We ran ωB97M-V//ωB97X-D3(BJ) on gaseous TiH (name: titanium monohydride) and found that its Ti(4s) character of the hole left by vertical ionisation is 70 %, its Ti(3d) character of the hole left by vertical ionisation is 22 %, its proportion of the orbital vacated on vertical ionisation lying outside the occupied shells of the free atoms is 6 % and its hole-orbital RMS radius (vertical ionisation) is 1.9 Å. When gaseous Ti(OiPr)2 (name: diisopropoxotitanium) is calculated with ωB97M-V//ωB97X-D3(BJ), the Ti(4s) character of the hole left by vertical ionisation is 51 %, the Ti(3d) character of the hole left by vertical ionisation is 45 % and the hole-orbital RMS radius (vertical ionisation) is 1.6 Å. We ran ωB97M-V//ωB97X-D3(BJ) on gaseous TiI (name: titanium monoiodide) and found that its Ti(4s) character of the hole left by vertical ionisation is 66 %, its Ti(3d) character of the hole left by vertical ionisation is 29 %, its proportion of the orbital vacated on vertical ionisation lying outside the occupied shells of the free atoms is 5 % and its hole-orbital RMS radius (vertical ionisation) is 1.8 Å.